{"formula": "4H-silicon carbide", "sg": "P6₃mc", "case": "F on the C site neighboring vanadium on the Si site, 4H polytype, charge +3, spin 1/2, on the quasi-cubic site of C and the quasi-cubic site of Si, about C1 symmetry, nucleus: V with 4 C at 1.89 to 2.18 Å and 3 Si at 2.56 to 2.62 Å, part of the defect and with the most spin", "xc": "r2SCAN on HSE06 geometries", "remark": "not checked against measurements", "⁵¹V nuclear quadrupole coupling constant (NQCC) [MHz]": -10.1}
{"formula": "bixbyite In2O3", "sg": "Ia-3", "case": "vanadium (V, which isn't a vacancy) on In's site, charge +1, spin 1/2, on the In site with 6 O at a mean 2.19 Å, about C2 symmetry, nucleus: V with 6 O at 1.88 to 2.19 Å, part of the defect and with the most spin", "xc": "PBEsol on HSE06 geometries", "remark": "not checked against measurements", "⁵¹V nuclear quadrupole coupling constant (NQCC) [MHz]": -2.88}
{"formula": "InGaZnO₄ (IGZO)", "sg": "P2/m", "case": "vanadium on the Ga site, Ga and Zn ordered in rows, charge 0, spin 1, about Cs symmetry, nucleus: V with 5 O at 1.89 to 2.14 Å, part of the defect and with the most spin", "xc": "hybrid DFT (HSE06)", "remark": "not checked against measurements", "⁵¹V nuclear quadrupole coupling constant (NQCC) [MHz]": 7.87, "EFG asymmetry parameter η": 0.25}
{"formula": "MgO (magnesium oxide)", "case": "vanadium on the Mg site, charge 0, spin 3/2, about Oh symmetry, nucleus: V with 6 O at 2.14 Å, part of the defect and with the most spin", "xc": "hybrid DFT (HSE06)", "remark": "not checked against measurements", "⁵¹V nuclear quadrupole coupling constant (NQCC) [MHz]": 0.00}